Computed values

[r²SCAN] triclinic AlScMnS2Se2 in P1 (remark: doubtful: the cell and its end members may not have kept one structure): energy of mixing from MnSc2S2Se2 and MnAl2S2Se2 in the P1 structure = 4.140 meV/atom